At the r2SCAN+rVV10 level, the reaction O-H* + BH3 → O-BH2* + H2 (first ligand exchange) on α-cristobalite SiO2(101) with 4.9 single silanols per nm² (1.63 nm² cell) shows a hydrogen-hydrogen distance at the transition state for the bond the reaction forms of 1.27 Å, a TS bond length of the new B-O bond of 1.51 Å, a TS bond length of the scissile O-H bond of 1.07 Å, a TS bond length of the scissile B-H bond of 1.29 Å and an imaginary wavenumber of the transition state (lower limit) of 398 cm-1.